First-principles data

According to MS-PBEl, monoclinic Ag$_2$SSe$_5$Ta$_2$ [No. 8] (remark: doubtful: it includes the strain energy of another functional's geometry) has a ΔE$_f$ of -0.47 eV per atom.
According to MACE-MPA-0 (machine-learned potential), a neutral Co vacancy (site 2 of 2) in Co2PdNi [I-4m2] (32-atom cell, from the pure elements) has a defect formation enthalpy ΔH$_f$ of 1.34 eV.
According to rVV10, $\mathrm{V_{Al}}$[0] (next to 1 Ga and 3 Te) in trigonal AlGa$_3$Se$_3$Te [No. 156] (64-atom supercell) (remark: doubtful: the moment doesn't fit the electron count, so bands are partly filled on this k-mesh) has a cell spin magnetic moment of 0.661 μB and a maximum local spin moment of 0.122 μB.
According to PBEsol, the (110) surface of cubic AgAuGaSc [No. 216] (t$_{film}$ = 6.9 Å) (remark: doubtful: the cells may differ in a second way, such as a distortion that only some of them made, so their differences needn't come from the stated change) has a workfunction of 4.17 eV.
At the PBEsol level, Sc2Zr3C4 [C2/m] shows a cell volume per atom of 14.2 Å3/atom.
According to r²SCAN, K substituting for Sr in Sr2SnO4 [P42/ncm] (1 in 8) has a unit cell dimension a of 5.784 Å, a cell length c of 12.57 Å, a mean distance between the dopant and its 7 nearest neighbours of 2.790 Å and a change in cell volume per atom of 0.951 %.
At the LDA level, the (11-20) surface of CsICl6 [R-3m] (10.0 Å film) shows an E$_{vac}$ − E$_{CBM}$ of 5.73 eV.
At the PBEsol level, rhombohedral AlSbTeZn [No. 160] shows a ΔE$_f$ of -0.25 eV per atom.